DFT results

- cubic Cd4Ni16Lu3Y (P-43m): PBEsol volume 13.6 A^3/atom
- monoclinic Ga4In2Te3S3 (Cm): rVV10 volume 27.9 A^3/atom
- Ag3Zn4Al4 (P-1): r²SCAN volume 15.7 A^3/atom
- monoclinic Zn3Cd2Se2Te3 (Cm): PET-OMat-S (machine-learned potential) volume 29.6 A^3/atom
- In5CN4 (I4/m): PBEsol volume 12.8 A^3/atom
- monoclinic Ni3Fe2Mn (C2/m): r²SCAN volume 11.7 A^3/atom
- Y4Ni2AlGa (P4/mmm): SevenNet-l3i5 (machine-learned potential) volume 21.3 A^3/atom
- tetragonal Al6NiCu3Pt6 (I4mm): r²SCAN volume 14.1 A^3/atom